DFT results

| Crystal | Space group | Functional | Result |
|---|---|---|---|
| Ti2AuN MAX phase | - | r²SCAN | mean Bader charge (Ti) 1.56 e; mean Bader charge (Au) -1.20 e; mean Bader charge (N) -1.92 e |
| Hf2Ni3Rh3 | Pmmm | r²SCAN | resistivity times mean free path along worst axis 21.7 ×10⁻¹⁶ Ω m²; spin polarisation of current -13 % |